Computed values

We ran r2SCAN meta-GGA on SrHCl (P63/mmc) and found that its calculated band gap is 4.2 eV.